crystal & case & theory & electron work function [eV] \\
\hline
CaCo2P2 & (100) surface slab, film thickness ~8 Å, plane indexed on the ordered lattice, Mg replacing the outermost Ca atoms & HSE & 4.42 \\